Calculated properties

- H2O(a) → OH(a) + H(a) on the Ir(111) surface with a preadsorbed oxygen density of 5.8 atoms/nm², simulation cell of 1.03 nm² in the surface plane: harmonic transition-state theory on optB88-vdW//rev-vdW-DF2 (remark: the same calculation in rev-vdW-DF2 missed its lab check on clean surfaces' barriers; any barrier to entering the layer is left out) log10 γ (reaction probability per gas-phase collision with the surface, no blocking by the layer, 300 °C) -5.2
- reaction MoCp(CO)2(NO)* → MoCp(CO)2* + NO* on Mo(110) precovered with 1.1 (Cp) per nm², simulation cell of 1.75 nm² in the surface plane: harmonic transition-state theory on optB88-vdW//rev-vdW-DF2 (remark: the same calculation in rev-vdW-DF2 missed its lab check on clean surfaces' barriers; only an estimate, as no saddle converged; may be too fast, as any rise to the separated fragments isn't counted) log10 γ (reaction probability per gas-phase collision with the surface, no blocking by the layer, 300 °C) 0.0
- the reaction CO2* → CO* + O* on Ru(0001) precovered with 5.9 CO per nm², 1.02 nm² cell: harmonic transition-state theory on optB88-vdW//rev-vdW-DF2 (remark: the same calculation in rev-vdW-DF2 missed its lab check on clean surfaces' barriers; any barrier to entering the layer is left out) log10 γ (reaction probability per gas-phase collision with the surface, no blocking by the layer, 300 °C) -1.9
- O2* → 2 O* on Cl-precovered Rh(111) (4.0 Cl/nm²), simulation cell of 1.01 nm² in the surface plane: harmonic transition-state theory on rev-vdW-DF2 (remark: this method missed its lab check on clean surfaces' barriers; any barrier to entering the layer is left out) log10 γ (reaction probability per gas-phase collision with the surface, no blocking by the layer, 300 °C) 0.0